Simulation summary

compound; space group; case; method; remark; result
HfZrO4; P-1; Co on Hf's site, an ordered alloy; DFT-r2SCAN; this charge state isn't settled; "Bader charge on Co for defect charge state q = +3 1.66 e; Bader charge on Co for defect charge state q = +2 1.61 e; Bader charge on Co for defect charge state q = 0 1.67 e"
Si2CN4; Aea2, #41; Co_{Si} defect; DFT-r2SCAN; this charge state isn't settled; "Bader charge on Co for defect charge state q = +2 1.40 e; Bader charge on Co for defect charge state q = +1 1.40 e"